Simulation summary

Formula; Symmetry; Case; Theory; Result
lanarkite-type lead oxymolybdate; -; (1 1 -1) slab, Pb termination above O; r2SCAN meta-GGA; outer atoms move out from slab middle (Pb) -0.20 Å
Zr3Pd4Bi2Sb2; I-42m; (1 0 1) slab, half a plane of Bi termination above Pd; r2SCAN meta-GGA; outer atoms move out from slab middle (Bi) -0.14 Å
CsV3O6(SeO3)2; P63; (10-10) slab, 2 O termination above O; r2SCAN meta-GGA; outer atoms move out from slab middle (O) 0.11 Å
orthorhombic calcium difluoride; -; (0 1 1) slab, F termination above F and Ca; r2SCAN meta-GGA; outer atoms move out from slab middle (F) -0.22 Å
Ge5Te4Se; I4/mmm; (107) surface, ending in half a plane of Se over Ge; r²SCAN+rVV10; outer atoms move out from slab middle (Se) -0.27 Å
magnesium monosulfide (MgS); R3m; (11-20) slab, MgS termination above MgS; r2SCAN meta-GGA; "outer atoms move out from slab middle (Mg) -0.35 Å; outer atoms move out from slab middle (S) 0.09 Å"
thulium orthovanadate (TmVO4); I41/amd; (1 1 0) slab, 2 O termination above TmV; r2SCAN meta-GGA; outer atoms move out from slab middle (O) 0.04 Å
Y8CoIn3; P63mc; (10-10) surface, ending in 2 Y over Y; r2SCAN meta-GGA; outer atoms move out from slab middle (Y) -0.25 Å
TiW; Fd-3m; (1 1 0) slab, TiW termination above TiW; r2SCAN meta-GGA; "outer atoms move out from slab middle (Ti) 0.06 Å; outer atoms move out from slab middle (W) -0.20 Å"
Cr2TeO6; P42/mnm; (001) surface, ending in half a plane of TeO2 over CrO2; r²SCAN+U; "outer atoms move out from slab middle (Te) -0.09 Å; outer atoms move out from slab middle (O) -0.17 Å"
fluorite-type gadolinium dihydride; -; (1 0 0) slab, half a plane of Gd termination above 2 H; r2SCAN meta-GGA; outer atoms move out from slab middle (Gd) -0.22 Å
YRhSi; Pnma; (100) surface, ending in half a plane of Y over Rh; r2SCAN meta-GGA; outer atoms move out from slab middle (Y) -0.24 Å
AgZn2GaO4; I-42m; (001) surface, ending in half a plane of Zn over 2 O; r2SCAN meta-GGA; outer atoms move out from slab middle (Zn) -0.67 Å
RuNb3S6; P6322; (0001) slab, half a plane of Ru termination above 3 S; r2SCAN meta-GGA; outer atoms move out from slab middle (Ru) -0.19 Å
rocksalt mercury(II) selenide; Fm-3m; (1 1 0) slab, half a plane of HgSe termination above HgSe; r2SCAN meta-GGA; "outer atoms move out from slab middle (Hg) -0.31 Å; outer atoms move out from slab middle (Se) -0.15 Å"
B-type AlP3O9; P21/c; (011) surface, ending in AlO3 over P; r2SCAN meta-GGA; "outer atoms move out from slab middle (O) 0.07 Å; outer atoms move out from slab middle (Al) -0.51 Å"
antifluorite dirhodium phosphide; -; (1 1 0) slab, Rh2P termination above Rh2P; r2SCAN meta-GGA; "outer atoms move out from slab middle (Rh) -0.06 Å; outer atoms move out from slab middle (P) -0.06 Å"
SrHfV2O8; C2/m; (1 1 -2) slab, O termination above O; r2SCAN meta-GGA; outer atoms move out from slab middle (O) -0.12 Å
NiAs-type platinum monobismuthide; -; (0001) slab, half a plane of Bi termination above Pt; r2SCAN meta-GGA; outer atoms move out from slab middle (Bi) -0.04 Å
ScGaO3; P63cm; (10-10) slab, O termination above ScGaO, O and ScGaO3; r2SCAN meta-GGA; outer atoms move out from slab middle (O) -0.01 Å
GdRhIn2; Cmcm; (1 0 0) slab, GdRhIn2 termination above GdRhIn2; r2SCAN meta-GGA; "outer atoms move out from slab middle (Gd) -0.17 Å; outer atoms move out from slab middle (Rh) -0.14 Å; outer atoms move out from slab middle (In) 0.10 Å"
barium trisulfide (BaS3); P-421m; (1 0 0) slab, S termination above BaS; r²SCAN+rVV10; outer atoms move out from slab middle (S) 0.04 Å
Zn2Sn2SbP3; C2; (001) surface, ending in half a plane of Sb over Zn; r²SCAN+rVV10; outer atoms move out from slab middle (Sb) -0.08 Å
Zr3C2O; C2/m; (1 3 1) slab, Zr3C2O termination above Zr3C2O; r2SCAN meta-GGA; "outer atoms move out from slab middle (C) 0.01 Å; outer atoms move out from slab middle (O) -0.02 Å"
Gd4Zr3O12; P-1; (01-2) surface, ending in 2 O over O; r2SCAN meta-GGA; outer atoms move out from slab middle (O) -0.11 Å
ZnSiAsP; Cc; (0 1 0) slab, SiP termination above ZnAs; r2SCAN meta-GGA; "outer atoms move out from slab middle (Si) -0.47 Å; outer atoms move out from slab middle (P) 0.29 Å"
silver chromium thiophosphate (AgCrP2S6); P2/c; (1 0 0) slab, S termination above 2 S; r²SCAN+rVV10; outer atoms move out from slab middle (S) 0.04 Å
barium platinate (BaPtO3); P63mc; (11-20) slab, O termination above BaPtO; r2SCAN meta-GGA; outer atoms move out from slab middle (O) -0.15 Å
paracostibite (cobalt sulfoantimonide); -; (0 0 1) slab, S termination above Co; r2SCAN meta-GGA; outer atoms move out from slab middle (S) -0.09 Å
Nd2Ta2O7Cl2; C2/m; (4 0 -1) slab, Cl termination above O; r2SCAN meta-GGA; outer atoms move out from slab middle (Cl) 0.22 Å
SrPd2Ge2; I4/mmm; (1 0 3) slab, Pd termination above Ge; r2SCAN meta-GGA; outer atoms move out from slab middle (Pd) -0.37 Å
YNi3Al9; R32; (10-10) surface, ending in Al over Y2Ni6Al16; r2SCAN meta-GGA; outer atoms move out from slab middle (Al) -0.02 Å